Relaxed structures from a DFT study of these cases:
- C on N's site with added H near the interface of Si3N4 on the polar faces of GaN
- C on N's site near the interface of Si3N4 on the polar faces of GaN

They can include metastable forms and reference structures, such as a clean host or a free molecule. Learned potentials proposed many of the starting structures, and made any amorphous part.

A periodic cell (CGa75H21N145Si50, net moment 1 μB), relaxed in HSE06:
292
Lattice="11.4786 0 0 -0.4415 11.4701 0 -0.2932 -0.2245 23.9293" pbc="T T T"
H 7.252 10.292 0.023
N 10.165 1.229 0.444
N 0.033 6.628 0.538
N 9.186 4.402 0.682
N 6.997 1.96 0.814
N 3.841 2.711 0.837
N 0.766 3.564 0.832
N 6.135 4.977 0.762
N 2.172 8.855 0.835
N 10.543 9.634 0.789
N 4.307 11.086 0.778
N 1.69 0.43 0.858
N 3.06 5.773 0.881
N 8.309 7.354 0.928
N 5.27 8.076 0.899
N 7.422 10.398 1.011
Ga 8.743 2.495 1.251
Ga 10.139 7.838 1.35
Ga 9.235 10.969 1.319
Ga 6.534 0.265 1.45
Ga 0.408 1.678 1.359
Ga 5.694 3.168 1.407
Ga 10.955 4.872 1.411
Ga 4.757 6.259 1.416
Ga 1.785 7.027 1.364
Ga 0.846 10.18 1.393
Ga 3.38 0.899 1.454
Ga 2.585 4.08 1.466
Ga 7.849 5.558 1.455
Ga 3.922 9.335 1.496
Ga 7.004 8.611 1.563
N 0.36 1.738 3.337
N 8.803 2.497 3.268
N 10.973 4.827 3.331
N 1.699 7.086 3.35
N 10.113 7.841 3.311
N 9.224 10.933 3.299
N 6.539 0.187 3.404
N 3.482 0.942 3.405
N 5.658 3.253 3.367
N 2.574 3.996 3.408
N 7.88 5.542 3.376
N 4.821 6.313 3.385
N 3.917 9.358 3.415
N 0.822 10.118 3.365
N 7.009 8.606 3.466
Ga 1.688 0.447 3.985
Ga 10.097 1.231 3.992
Ga 7.018 1.989 3.955
Ga 3.905 2.728 4.027
Ga 0.807 3.505 3.997
Ga 9.219 4.259 3.974
Ga 6.105 5.022 4.015
Ga 3.03 5.802 3.979
Ga -0.044 6.594 4.01
Ga 8.358 7.327 4.013
Ga 2.129 8.856 4.023
Ga 10.537 9.643 3.973
Ga 7.462 10.42 4.011
Ga 5.237 8.078 4.061
Ga 4.35 11.151 4.059
N 7.013 1.975 5.929
N 9.226 4.26 5.923
N 3.03 5.799 5.946
N 10.538 9.644 5.931
N 1.694 0.452 5.959
N 10.099 1.213 5.956
N 3.906 2.735 5.977
N 0.815 3.504 5.953
N 6.115 5.021 5.954
N -0.053 6.571 5.953
N 8.354 7.331 5.954
N 5.239 8.088 5.997
N 2.14 8.869 5.972
N 7.462 10.4 5.965
N 4.351 11.151 6.003
Ga 7.889 5.532 6.54
Ga 6.568 0.197 6.603
Ga 3.452 0.957 6.621
Ga 0.386 1.725 6.622
Ga 8.769 2.482 6.582
Ga 5.678 3.232 6.587
Ga 2.582 4.018 6.598
Ga 10.986 4.783 6.588
Ga 4.791 6.292 6.601
Ga 1.721 7.079 6.593
Ga 10.121 7.87 6.581
Ga 7.019 8.608 6.582
Ga 3.905 9.362 6.618
Ga 0.818 10.145 6.619
Ga 9.224 10.901 6.613
N 8.763 2.482 8.535
N 5.668 3.221 8.538
N 10.995 4.789 8.543
N 7.879 5.525 8.466
N 4.795 6.283 8.549
N 1.73 7.084 8.535
N 10.139 7.9 8.519
N 7.021 8.599 8.539
N 6.559 0.176 8.566
N 3.453 0.958 8.576
N 0.393 1.725 8.596
N 2.581 4.015 8.558
N 3.908 9.346 8.558
N 0.828 10.145 8.59
N 9.221 10.898 8.576
Ga 9.208 4.285 9.12
Ga 6.127 5.002 9.146
Ga -0.042 6.602 9.139
Ga 8.382 7.291 9.084
Ga 10.091 1.22 9.193
Ga 6.996 1.966 9.185
Ga 3.897 2.743 9.213
Ga 0.835 3.514 9.239
Ga 3.02 5.796 9.202
Ga 5.251 8.07 9.159
Ga 2.144 8.855 9.223
Ga 7.455 10.376 9.203
Ga 4.326 11.133 9.18
Ga 1.713 0.44 9.281
Ga 10.557 9.672 9.28
N 9.183 4.347 11.046
C 8.361 7.408 11.04
N 10.06 1.253 11.133
N 6.099 4.957 11.099
N 3.001 5.806 11.149
N -0.049 6.653 11.06
N 5.235 8.049 11.097
N 4.28 11.093 11.117
N 6.988 1.96 11.155
N 3.882 2.755 11.169
N 0.817 3.542 11.235
N 2.146 8.841 11.183
N 7.429 10.396 11.173
N 1.724 0.443 11.261
N 10.588 9.789 11.32
Ga 10.948 4.891 11.642
Ga 6.474 0.159 11.723
Ga 8.768 2.566 11.695
Ga 7.804 5.595 11.696
Ga 4.788 6.251 11.715
Ga 10.12 7.96 11.738
Ga 0.351 1.723 11.842
Ga 5.647 3.199 11.776
Ga 1.678 7.06 11.823
Ga 6.976 8.594 11.772
Ga 3.926 9.285 11.758
Ga 3.49 0.966 11.86
Ga 2.596 4.057 11.922
Ga 9.132 11.009 11.865
Ga 0.944 10.126 12.011
H 3.755 1.116 13.447
H 0.209 1.527 13.386
N 8.936 2.96 13.546
N 6.103 0.006 13.556
N 10.792 5.212 13.579
N 8.085 5.793 13.605
N 5.022 6.092 13.611
N 10.002 7.84 13.645
N 1.397 7.137 13.747
N 6.963 8.303 13.653
N 2.947 4.279 13.801
N 4.05 8.674 13.757
N 9.021 0.006 13.942
N 5.569 3.124 13.872
H -0.02 4.547 13.998
N 1.567 9.823 13.967
H 6.54 3.372 14.088
Si 9.156 4.585 14.061
Si 8.4 7.435 14.148
H 4.261 9.607 14.14
Si 5.482 7.602 14.219
Si -0.222 6.845 14.269
Si 4.549 4.64 14.364
H 0.447 2.665 14.457
Si 2.377 8.343 14.492
H 9.32 10.985 14.491
Si 5.598 1.331 14.586
Si 6.956 11.18 14.628
Si 8.831 1.723 14.711
N 0.549 3.409 15.15
N 7.254 1.377 15.286
Si 2.172 3.913 15.272
Si 0.892 10.604 15.259
N 1.516 0.811 15.512
N 9.201 4.342 15.729
N 10.668 10.654 15.68
N 3.362 2.742 15.849
N 4.653 0.465 15.907
N 10.097 1.847 15.904
N 5.682 7.641 15.927
N 8.463 7.85 15.862
N 6.583 10.176 15.936
N -0.394 6.785 16.017
N 4.697 4.828 16.095
Si 10.607 3.471 16.163
N 2.796 8.045 16.182
Si -0.105 0.812 16.283
Si 3.018 1.18 16.282
H 9.042 5.126 16.345
N 1.945 5.253 16.407
Si 7.03 8.585 16.439
Si 9.802 7.582 16.901
Si 4.367 7.93 16.917
N 1.282 10.034 16.898
Si 5.267 10.867 16.924
Si 4.527 3.337 16.986
H 6.405 2.046 17.067
Si 3.439 5.391 17.21
Si 0.488 5.751 17.156
Si -0.371 10.203 17.299
N 4.237 9.581 17.531
N 11.058 4.215 17.608
Si 2.502 9.169 17.602
N 5.68 2.349 17.721
H 6.807 6.053 17.846
N 2.588 1.355 17.928
N 10.3 8.915 17.938
N -0.151 0.319 18.003
N 9.398 6.432 18.093
N 4.054 6.695 18.109
N 6.841 0.12 18.178
N 3.495 4 18.207
N 7.081 8.768 18.154
H 2.043 0.613 18.339
N 0.6 6.746 18.589
H 8.732 2.144 18.691
Si 7.928 5.993 18.799
Si 2.674 2.725 18.943
Si 7.365 10.36 18.879
Si 10.058 3.89 19.049
N 9.647 2.209 19.124
Si 5.898 1.276 19.155
N 8.353 4.427 19.339
N 2.105 8.845 19.335
Si 10.362 0.686 19.422
Si 10.566 6.512 19.378
N 8.975 10.673 19.499
Si 10.106 9.297 19.639
Si 6.501 8.123 19.718
Si 4.273 6.275 19.828
Si 1.601 7.263 19.937
N 4.978 -0.071 19.956
N 1.302 3.028 19.969
N 3.819 2.286 20.121
N 10.93 4.975 20.075
N 5.425 4.901 20.18
N 2.561 5.859 20.273
N 7.497 6.858 20.25
N 9.894 7.773 20.319
N 4.894 7.923 20.271
N 6.639 9.752 20.317
N 6.398 2.479 20.364
Si 7.109 4.045 20.438
N 2.139 0.317 20.505
Si 1.125 4.656 20.612
N -0.028 9.889 20.588
Si 1.717 10.061 20.577
Si 3.773 0.726 20.803
Si 4.896 3.361 20.759
Si 4.783 9.738 20.801
N 10.991 0.933 21.138
Si 1.132 1.599 21.053
H -0.385 10.702 21.103
N 0.693 7.359 21.548
Si 8.69 7.37 21.47
H 0.147 8.218 21.498
N 3.14 9.885 21.668
Si 7.262 10.089 21.915
N 8.371 0.275 22.154
N 7.364 4.299 22.174
N 0.772 4.826 22.321
N 8.198 8.739 22.323
N 4.518 3.627 22.416
N 9.544 6.023 22.36
N 5.531 10.144 22.4
H 7.57 0.817 22.492
N 4.074 0.933 22.477
Si 9.809 1.253 22.506
N 1.677 2.299 22.537
N 10.123 3.028 22.525
H 5.49 6.112 22.566
Si -0.169 6.231 22.642
Si 8.971 4.391 22.837
Si 5.787 4.715 22.941
Si 3.428 2.4 23.046
Si 0.38 3.348 23.041
Si 4.054 10.824 22.957
H 1.936 8.633 23.745
H 10.181 9.394 23.7
H 7.965 7.289 23.849
H 5.017 7.906 23.811

A periodic cell (CGa75H21N145Si50, charge -1), relaxed in HSE06:
292
Lattice="11.4786 0 0 -0.4415 11.4701 0 -0.2932 -0.2245 23.9293" pbc="T T T"
H 7.241 10.307 0.017
N 10.163 1.232 0.441
N 0.031 6.63 0.535
N 9.185 4.405 0.679
N 6.995 1.965 0.805
N 3.839 2.715 0.834
N 0.764 3.566 0.831
N 6.133 4.981 0.757
N 2.167 8.858 0.83
N 10.54 9.637 0.783
N 4.304 11.089 0.774
N 1.687 0.433 0.852
N 3.056 5.776 0.871
N 8.306 7.358 0.921
N 5.264 8.079 0.891
N 7.418 10.404 1.004
Ga 8.739 2.499 1.253
Ga 10.136 7.842 1.348
Ga 9.232 10.972 1.316
Ga 6.53 0.273 1.449
Ga 0.405 1.681 1.362
Ga 5.693 3.172 1.407
Ga 10.953 4.875 1.412
Ga 4.752 6.261 1.412
Ga 1.783 7.03 1.365
Ga 0.842 10.184 1.393
Ga 3.375 0.902 1.454
Ga 2.584 4.085 1.466
Ga 7.847 5.563 1.452
Ga 3.916 9.339 1.491
Ga 6.999 8.616 1.555
N 0.355 1.743 3.336
N 8.798 2.504 3.264
N 10.969 4.832 3.328
N 1.694 7.091 3.346
N 10.109 7.847 3.304
N 9.221 10.941 3.29
N 6.532 0.197 3.397
N 3.476 0.949 3.402
N 5.654 3.26 3.363
N 2.57 4.002 3.405
N 7.876 5.548 3.369
N 4.815 6.317 3.376
N 3.909 9.366 3.406
N 0.816 10.124 3.36
N 7.002 8.614 3.454
Ga 1.683 0.452 3.991
Ga 10.092 1.237 3.995
Ga 7.013 1.997 3.961
Ga 3.902 2.735 4.031
Ga 0.803 3.511 4.001
Ga 9.213 4.268 3.978
Ga 6.102 5.03 4.016
Ga 3.025 5.807 3.985
Ga -0.05 6.6 4.013
Ga 8.352 7.335 4.011
Ga 2.122 8.862 4.025
Ga 10.531 9.649 3.975
Ga 7.457 10.429 4.005
Ga 5.228 8.083 4.054
Ga 4.345 11.157 4.059
N 7.008 1.988 5.927
N 9.219 4.271 5.92
N 6.111 5.032 5.949
N 3.023 5.806 5.945
N -0.061 6.578 5.949
N 8.344 7.344 5.94
N 10.529 9.652 5.924
N 7.456 10.419 5.947
N 1.688 0.458 5.959
N 10.093 1.223 5.954
N 3.902 2.743 5.976
N 0.81 3.511 5.952
N 5.222 8.094 5.978
N 2.13 8.875 5.968
N 4.344 11.159 5.997
Ga 6.562 0.208 6.604
Ga 3.447 0.965 6.626
Ga 0.379 1.732 6.628
Ga 8.764 2.494 6.59
Ga 5.675 3.247 6.597
Ga 2.577 4.025 6.605
Ga 10.978 4.791 6.596
Ga 7.885 5.55 6.556
Ga 4.787 6.301 6.605
Ga 1.711 7.084 6.599
Ga 10.107 7.877 6.591
Ga 7.003 8.626 6.567
Ga 3.896 9.369 6.618
Ga 0.807 10.15 6.626
Ga 9.215 10.908 6.616
N 8.759 2.495 8.536
N 5.666 3.238 8.542
N 10.991 4.793 8.542
N 7.879 5.55 8.468
N 4.794 6.29 8.547
N 1.721 7.087 8.536
N 10.128 7.906 8.512
N 6.986 8.638 8.484
N 6.547 0.197 8.558
N 3.446 0.967 8.575
N 0.388 1.73 8.596
N 2.578 4.021 8.559
N 3.892 9.357 8.552
N 0.817 10.149 8.591
N 9.214 10.905 8.572
Ga 9.198 4.308 9.138
Ga 8.337 7.356 9.137
Ga 10.084 1.225 9.198
Ga 6.994 1.98 9.192
Ga 3.898 2.752 9.218
Ga 0.83 3.521 9.246
Ga 6.142 5.021 9.167
Ga 3.02 5.804 9.207
Ga -0.059 6.609 9.15
Ga 5.249 8.086 9.152
Ga 2.135 8.858 9.226
Ga 7.439 10.384 9.197
Ga 4.321 11.141 9.18
Ga 1.705 0.442 9.284
Ga 10.543 9.662 9.29
C 8.351 7.381 11.037
N 10.065 1.237 11.137
N 9.204 4.309 11.058
N 6.133 4.964 11.114
N -0.028 6.631 11.066
N 5.226 8.058 11.086
N 4.274 11.097 11.116
N 6.988 1.965 11.159
N 3.891 2.754 11.172
N 0.83 3.532 11.239
N 3.019 5.803 11.151
N 2.143 8.837 11.184
N 7.411 10.422 11.161
N 1.72 0.433 11.261
N 10.576 9.753 11.323
Ga 10.951 4.877 11.65
Ga 6.472 0.164 11.719
Ga 8.774 2.556 11.705
Ga 7.881 5.644 11.713
Ga 4.817 6.255 11.706
Ga 10.072 7.89 11.738
Ga 7.017 8.573 11.707
Ga 0.351 1.715 11.843
Ga 5.662 3.218 11.77
Ga 1.684 7.05 11.822
Ga 3.928 9.283 11.751
Ga 9.127 10.983 11.84
Ga 3.487 0.965 11.86
Ga 2.606 4.057 11.919
Ga 0.924 10.107 12.001
H 3.74 1.115 13.447
H 0.218 1.527 13.39
N 6.1 0.012 13.557
N 8.941 2.943 13.562
N 10.79 5.194 13.593
N 5.015 6.097 13.61
N 6.974 8.303 13.636
N 8.069 5.763 13.669
N 10.009 7.823 13.661
N 2.954 4.271 13.804
N 1.404 7.122 13.752
N 4.054 8.672 13.756
N 9.018 -0.004 13.948
N 5.575 3.125 13.881
H -0.02 4.53 14.003
N 1.569 9.81 13.969
H 6.547 3.379 14.089
Si 9.145 4.569 14.088
Si 8.4 7.412 14.142
H 4.26 9.608 14.134
Si 5.498 7.606 14.202
Si -0.221 6.832 14.269
Si 4.557 4.644 14.359
H 0.457 2.654 14.463
Si 2.383 8.332 14.485
H 9.314 10.964 14.485
Si 5.61 1.336 14.589
Si 6.955 11.168 14.622
Si 8.837 1.706 14.719
N 0.562 3.39 15.165
N 7.258 1.365 15.299
Si 2.181 3.906 15.272
Si 0.9 10.59 15.26
N 1.525 0.797 15.518
N 10.678 10.641 15.687
N 9.213 4.313 15.756
N 4.659 0.463 15.913
N 10.105 1.829 15.916
N 3.367 2.736 15.855
N 5.688 7.636 15.92
N 8.469 7.85 15.866
N 6.583 10.171 15.937
N -0.386 6.774 16.026
N 4.702 4.825 16.096
Si 10.621 3.453 16.174
N 2.803 8.037 16.184
Si -0.095 0.798 16.283
Si 3.025 1.173 16.284
H 9.057 5.106 16.36
N 1.951 5.245 16.412
Si 7.036 8.579 16.432
Si 9.806 7.574 16.896
Si 4.375 7.925 16.909
N 1.291 10.026 16.905
Si 5.271 10.861 16.92
Si 4.533 3.335 16.985
H 6.407 2.039 17.063
Si 3.446 5.388 17.207
Si 0.494 5.742 17.158
Si -0.361 10.192 17.302
N 4.245 9.575 17.534
N 11.074 4.203 17.62
Si 2.512 9.159 17.6
N 5.688 2.348 17.722
H 6.812 6.047 17.846
N 2.592 1.351 17.931
N 10.308 8.906 17.942
N -0.141 0.308 18.01
N 9.404 6.427 18.096
N 4.061 6.692 18.11
N 6.848 0.116 18.18
N 3.503 3.998 18.211
N 7.084 8.763 18.153
H 2.037 0.613 18.337
N 0.607 6.737 18.595
H 8.752 2.136 18.659
Si 7.933 5.988 18.798
Si 2.677 2.724 18.94
Si 7.369 10.354 18.876
N 9.65 2.203 19.126
Si 10.065 3.885 19.05
Si 5.907 1.272 19.151
N 8.357 4.422 19.341
N 2.111 8.84 19.338
Si 10.367 0.679 19.42
Si 10.57 6.508 19.378
N 8.979 10.666 19.501
Si 10.112 9.292 19.637
Si 6.504 8.12 19.714
Si 4.277 6.272 19.824
Si 1.606 7.259 19.939
N 4.982 -0.07 19.956
N 1.304 3.026 19.969
N 3.815 2.288 20.126
N 10.931 4.972 20.08
N 5.429 4.899 20.181
N 7.5 6.855 20.249
N 2.567 5.856 20.278
N 9.9 7.769 20.322
N 4.899 7.92 20.273
N 6.641 9.749 20.316
N 6.398 2.476 20.364
Si 7.112 4.042 20.436
N 2.142 0.314 20.507
Si 1.127 4.654 20.612
N -0.024 9.884 20.591
Si 1.721 10.058 20.576
Si 3.775 0.726 20.8
Si 4.898 3.359 20.756
Si 4.787 9.736 20.799
N 10.994 0.931 21.139
Si 1.134 1.597 21.052
H -0.381 10.698 21.104
Si 8.693 7.367 21.467
H 0.153 8.217 21.5
N 0.698 7.357 21.552
N 3.144 9.884 21.668
Si 7.265 10.087 21.912
N 8.374 0.274 22.153
N 7.365 4.297 22.173
N 0.773 4.825 22.321
N 8.201 8.736 22.32
N 4.519 3.627 22.413
N 9.545 6.021 22.36
N 5.534 10.145 22.399
H 7.574 0.813 22.498
N 4.076 0.934 22.475
Si 9.811 1.253 22.505
N 1.678 2.299 22.536
N 10.123 3.028 22.522
H 5.491 6.112 22.56
Si -0.167 6.229 22.642
Si 8.971 4.391 22.836
Si 5.788 4.715 22.937
Si 3.428 2.401 23.044
Si 0.38 3.348 23.04
Si 4.056 10.825 22.954
H 1.928 8.635 23.74
H 10.179 9.398 23.694
H 7.963 7.293 23.842
H 5.009 7.909 23.803

A periodic cell (CGa75H21N145Si50, charge +1), relaxed in HSE06:
292
Lattice="11.4786 0 0 -0.4415 11.4701 0 -0.2932 -0.2245 23.9293" pbc="T T T"
H 7.247 10.289 0.027
N 10.158 1.23 0.447
N 0.026 6.628 0.543
N 9.182 4.404 0.687
N 6.992 1.964 0.824
N 3.837 2.713 0.837
N 0.76 3.565 0.835
N 6.13 4.981 0.764
N 2.161 8.856 0.842
N 10.533 9.632 0.797
N 4.302 11.086 0.775
N 1.681 0.43 0.867
N 3.052 5.776 0.897
N 8.302 7.355 0.937
N 5.263 8.078 0.906
N 7.415 10.398 1.015
Ga 8.739 2.497 1.248
Ga 9.228 10.971 1.32
Ga 6.526 0.266 1.446
Ga 3.374 0.9 1.449
Ga 0.399 1.681 1.359
Ga 5.687 3.172 1.405
Ga 10.95 4.874 1.414
Ga 4.752 6.26 1.416
Ga 1.774 7.029 1.369
Ga 10.131 7.837 1.355
Ga 0.835 10.18 1.395
Ga 2.578 4.078 1.465
Ga 7.843 5.558 1.459
Ga 3.912 9.337 1.493
Ga 6.997 8.612 1.569
N 0.348 1.74 3.34
N 8.793 2.502 3.273
N 10.962 4.832 3.341
N 10.097 7.843 3.326
N 9.214 10.933 3.307
N 6.527 0.19 3.404
N 3.47 0.944 3.404
N 5.646 3.259 3.37
N 2.563 3.998 3.41
N 7.87 5.546 3.388
N 4.809 6.315 3.392
N 1.681 7.088 3.361
N 3.901 9.362 3.415
N 0.804 10.12 3.373
N 6.997 8.609 3.479
Ga 7.007 1.993 3.947
Ga 1.676 0.45 3.981
Ga 10.087 1.234 3.99
Ga 3.893 2.73 4.023
Ga 0.797 3.506 3.996
Ga 9.208 4.261 3.976
Ga 6.093 5.024 4.014
Ga 3.015 5.802 3.975
Ga -0.059 6.598 4.019
Ga 8.344 7.33 4.019
Ga 2.114 8.86 4.023
Ga 10.523 9.643 3.98
Ga 7.45 10.428 4.006
Ga 5.218 8.082 4.055
Ga 4.337 11.156 4.053
N 7 1.983 5.925
N 9.21 4.267 5.937
N 3.011 5.803 5.947
N 1.677 0.452 5.96
N 10.087 1.216 5.958
N 3.89 2.738 5.976
N 0.8 3.508 5.955
N 6.102 5.027 5.964
N -0.078 6.581 5.98
N 8.329 7.337 5.985
N 5.214 8.094 5.998
N 2.119 8.872 5.975
N 10.518 9.636 5.955
N 7.446 10.412 5.969
N 4.334 11.157 5.999
Ga 7.87 5.527 6.538
Ga 6.546 0.211 6.594
Ga 3.435 0.961 6.617
Ga 0.374 1.728 6.62
Ga 8.754 2.48 6.578
Ga 5.66 3.231 6.582
Ga 2.569 4.02 6.595
Ga 10.976 4.781 6.593
Ga 4.769 6.295 6.595
Ga 1.708 7.084 6.596
Ga 10.096 7.871 6.596
Ga 6.981 8.631 6.556
Ga 3.88 9.374 6.611
Ga 0.802 10.15 6.624
Ga 9.209 10.91 6.615
N 8.751 2.486 8.532
N 5.654 3.225 8.534
N 10.988 4.789 8.548
N 7.863 5.537 8.508
N 4.778 6.288 8.545
N 1.705 7.089 8.54
N 6.975 8.63 8.543
N 6.537 0.194 8.556
N 3.436 0.961 8.573
N 0.383 1.725 8.595
N 2.571 4.018 8.556
N 10.073 7.892 8.616
N 3.877 9.36 8.552
N 0.8 10.14 8.597
N 9.208 10.904 8.577
Ga 8.283 7.327 8.967
Ga 9.214 4.273 9.123
Ga 5.196 8.08 9.146
Ga 10.085 1.226 9.195
Ga 6.984 1.978 9.185
Ga 3.885 2.743 9.213
Ga 0.834 3.507 9.241
Ga 6.091 4.997 9.15
Ga 3.002 5.795 9.201
Ga -0.049 6.586 9.16
Ga 2.122 8.86 9.229
Ga 7.438 10.423 9.194
Ga 4.309 11.143 9.178
Ga 1.7 0.44 9.283
Ga 10.539 9.698 9.318
N 9.22 4.3 11.044
N 10.07 1.236 11.133
N 6.121 4.959 11.095
N 3.02 5.8 11.146
N -0.021 6.631 11.073
N 5.219 8.059 11.079
N 4.276 11.099 11.115
N 6.99 1.975 11.152
N 3.889 2.754 11.167
N 0.835 3.528 11.235
C 8.37 7.395 11.208
N 2.141 8.838 11.185
N 7.419 10.449 11.156
N 1.721 0.434 11.26
N 10.579 9.771 11.339
Ga 6.463 0.187 11.722
Ga 8.779 2.539 11.699
Ga 10.975 4.866 11.652
Ga 7.864 5.533 11.659
Ga 4.808 6.25 11.705
Ga 6.949 8.665 11.667
Ga 0.356 1.714 11.848
Ga 5.65 3.204 11.779
Ga 1.705 7.051 11.829
Ga 10.177 7.925 11.768
Ga 3.916 9.296 11.757
Ga 3.485 0.968 11.864
Ga 2.608 4.052 11.925
Ga 9.131 11.007 11.883
Ga 0.946 10.124 12.024
H 3.74 1.115 13.447
H 0.211 1.521 13.39
N 8.957 2.952 13.545
N 6.112 0.016 13.556
N 10.821 5.202 13.582
N 8.126 5.785 13.578
N 5.043 6.079 13.596
N 7.003 8.27 13.564
N 1.426 7.128 13.748
N 10.046 7.84 13.667
N 4.073 8.674 13.742
N 2.955 4.279 13.801
N 9.035 0.002 13.94
N 5.579 3.123 13.87
H 0.005 4.533 14.008
N 1.582 9.818 13.964
H 6.551 3.372 14.086
Si 9.192 4.569 14.061
Si 8.44 7.43 14.13
H 4.289 9.603 14.133
Si 5.495 7.589 14.189
Si -0.182 6.83 14.283
Si 4.558 4.635 14.363
H 0.464 2.653 14.467
Si 2.397 8.342 14.49
H 9.332 10.981 14.495
Si 5.608 1.337 14.593
Si 6.969 11.195 14.626
Si 8.85 1.723 14.718
N 0.562 3.404 15.153
N 7.269 1.383 15.287
Si 2.186 3.91 15.276
Si 0.907 10.599 15.259
N 1.531 0.806 15.511
N 9.215 4.339 15.729
N 10.683 10.65 15.677
N 3.379 2.74 15.845
N 8.474 7.849 15.842
N 4.667 0.464 15.905
N 10.112 1.842 15.907
N 5.707 7.647 15.893
N 6.599 10.169 15.914
N -0.379 6.777 16.02
N 4.71 4.829 16.09
Si 10.622 3.465 16.17
N 2.817 8.038 16.172
Si -0.089 0.806 16.286
Si 3.03 1.179 16.283
H 9.059 5.123 16.347
N 1.956 5.251 16.408
Si 7.048 8.585 16.438
Si 9.814 7.578 16.896
Si 4.39 7.925 16.899
N 1.297 10.023 16.894
Si 5.28 10.863 16.918
Si 4.541 3.338 16.987
H 6.422 2.049 17.069
Si 3.452 5.392 17.207
Si 0.501 5.744 17.165
Si -0.355 10.196 17.298
N 4.257 9.573 17.519
N 11.067 4.213 17.612
Si 2.521 9.16 17.6
N 5.693 2.349 17.719
H 6.815 6.047 17.841
N 2.595 1.358 17.925
N 10.307 8.911 17.931
N -0.137 0.312 18.003
N 9.404 6.428 18.085
N 4.078 6.696 18.099
N 7.092 8.765 18.148
N 6.85 0.114 18.169
N 3.506 4.001 18.204
H 2.052 0.617 18.339
N 0.607 6.745 18.59
H 8.739 2.141 18.693
Si 7.934 5.989 18.797
Si 2.683 2.728 18.943
Si 7.375 10.358 18.876
N 9.657 2.205 19.119
Si 10.065 3.886 19.055
Si 5.906 1.274 19.153
N 8.361 4.425 19.341
N 2.118 8.843 19.33
Si 10.372 0.682 19.42
Si 10.571 6.511 19.376
N 8.984 10.67 19.492
Si 10.113 9.294 19.634
Si 6.508 8.121 19.716
Si 4.284 6.274 19.824
Si 1.608 7.264 19.94
N 4.985 -0.072 19.951
N 1.31 3.03 19.969
N 3.827 2.286 20.118
N 10.937 4.975 20.076
N 5.432 4.9 20.18
N 7.503 6.856 20.246
N 2.571 5.86 20.268
N 9.898 7.772 20.315
N 4.901 7.923 20.266
N 6.647 9.75 20.313
N 6.406 2.477 20.363
Si 7.115 4.045 20.439
N 2.146 0.317 20.501
Si 1.133 4.656 20.614
N -0.02 9.887 20.578
Si 1.725 10.062 20.57
Si 3.78 0.725 20.799
Si 4.904 3.359 20.759
Si 4.788 9.736 20.798
N 10.996 0.932 21.137
Si 1.137 1.598 21.052
H -0.378 10.697 21.097
N 0.698 7.359 21.549
Si 8.694 7.369 21.469
H 0.153 8.219 21.498
N 3.146 9.885 21.663
Si 7.267 10.087 21.913
N 8.375 0.274 22.149
N 7.365 4.3 22.177
N 0.776 4.827 22.323
N 8.202 8.737 22.324
N 4.521 3.627 22.416
N 9.547 6.023 22.361
N 5.536 10.143 22.398
H 7.569 0.821 22.466
N 4.077 0.933 22.475
Si 9.81 1.253 22.502
N 1.677 2.298 22.539
N 10.122 3.028 22.527
H 5.489 6.115 22.566
Si -0.167 6.231 22.642
Si 8.971 4.393 22.838
Si 5.787 4.717 22.94
Si 3.429 2.401 23.043
Si 0.38 3.348 23.04
Si 4.057 10.823 22.952
H 10.168 9.389 23.708
H 5.015 7.908 23.818
H 1.921 8.632 23.751
H 7.959 7.291 23.857
